Task: estimate the r²SCAN+rVV10 result for the reaction Zr-O + HF → Zr-F + H-O of one molecule with one Zr-O bond in Zr2Al2O7 with an amorphous structure (at one 2.03 Å bond picked for a low transition state, with the attacked Zr bonded to 7 O, and the leaving O to 1 Al and 2 Zr at angles of 104° and 129° to the bond, before the molecule comes) (remark: a learned potential made the glass).
Answer: Bader charge of the attacked Zr 2.66 e and Bader charge of the leaving O -1.46 e

Q: What does r²SCAN+rVV10 give for the reaction Zr-O + H2 → Zr-H + H-O of one molecule with one Zr-O bond in amorphous ZrO2 (at one 2.13 Å bond picked as typical, with the attacked Zr bonded to 6 O, and the leaving O to 3 Zr at angles of 110° and 143° to the bond, with the molecule beside it, before it reacts) (remark: a learned potential made the glass; other bonds change too)?
A: The Bader charge of the attacked Zr is 2.64 e, the Bader charge of the leaving O is -1.30 e, the Bader charge of the molecule's attacking H is 0.00 e and the Bader charge of the transferred H is -0.01 e.